Simulation summary

| Formula | Space group | Case | Theory | Remark | Dissociative adsorption barrier of gas-phase NH3 (RPBE) [eV] | DFT-RPBE NH3 dissociation barrier relative to the adsorbed molecule [eV] | RPBE transition-state energy for NH3 dissociation [eV] |
|---|---|---|---|---|---|---|---|
| Y3Ni4P4 | Immm, no. 71 | (017) surface | RPBE | on (017), N next to Y, H to Ni and Y | 0.15 | 0.95 | 0.151 |